DFT results

SrO:Mg (rock salt, 2 Mg_Sr in 16 f.u.), 1 SQS cell, stress = 0 / LDA (remark: not checked against measurements) / energy relative to 0.875 rock-salt SrO + 0.125 rock-salt MgO 172.1 meV per formula unit